Formula; Symmetry; System; Method; Remark; Result
amorphous InGaZnO4 of low density (5.53 g/cm³); -; "O atom (of a hydroxyl; neighbours Zn at 2.02 Å (which has 4 O), Zn at 2.06 Å (4 O), Zn at 2.10 Å (4 O); H at 0.972 Å; 0.97 Å from the defect) at interstitial H (charge -1; as a hydroxyl; nearest metals Zn at 2.4 Å, Zn at 2.5 Å, Zn at 2.6 Å, In at 3.3 Å and Ga at 3.4 Å)"; LAK ΔSCF on r²SCAN geometries; "a learned potential made the glass; it may ionize in a larger cell; metals trap two of the electrons, and in HSE06 such forms are almost never as stable as charge +1; includes a lasting rearrangement of the glass; without the cell's charged background, about 0.2 eV higher per unit of positive charge"; ΔEB(O 1s) with respect to the pristine-film O average 2.55 eV
α-quartz SiO2; #154; Sn_Si–O_i, charge 0, atom: O with 1 O at 1.52 Å, 1 Si at 1.66 Å and 1 Sn at 2.39 Å, bonded to the defect's own O; PBEsol ΔSCF on r²SCAN geometries; such values missed their lab check; change in oxygen 1s binding energy from its perfect-crystal value 0.95 eV